Calculated properties

With HSE, we obtain for a Ge vacancy near the interface of GeO2 on Ge(001) (0.9 Å into the Ge from interface 1, at a site bonded to 2 Ge + 2 O) (remark: one site in one model; includes a wider rearrangement of the stack; the carrier is trapped on other atoms nearby; not converged with the cell's size; this method missed its lab check) an effective correlation energy U_eff at charge state -2 of 0.57 eV.

With r2SCAN+rVV10, we obtain for a near-interface hydrogen interstitial in a-Al2O3/ML-MoS2 (within amorphous Al2O3, 5.7 Å off interface 2, attached to 1 O in charge state q = +1, to 2 Al in charge state q = -1) (remark: one site in one model; its depth differs with its charge; the same calculation in HSE06 missed its lab check) an effective correlation energy U_eff at charge state 0 of -3.80 eV.